Simulation summary

compound	system	functional	remark	result
O atom elimination from SO2Cl2 upon gas-phase electron capture to leave the SOCl2⁻ anion	-	r2SCAN-D4//ωB97X-D3(BJ)	not checked against measurements	thermochemical threshold energy at 0 K 1.50 eV
fluorinated β-Ga2O3(010), with 11.6 F per nm²	reaction Ga* + 3 F* + 2 CH3COOH(g) → Ga vacancy + GaF(CH3COO)2(g) + 2 HF(g) at a top Ga atom (originally bonded to 3 F and 2 O), 1.37 nm² cell	HSE06-D3(BJ)//r2SCAN+rVV10	r2SCAN+rVV10 missed its lab check on which materials etch; the surface is metastable, as it has a lower form	overall reaction energy per atom removed 3.65 eV